First-principles data

compound; space group; case; functional; ΔM_tot per vacancy [μ_B]
BaVN2; P4/nmm; neutral vacant N site; r2SCAN; 2.9
Sr2AgZn7; P-4m2; neutral vacant Zn site; r2SCAN+rVV10; 0.00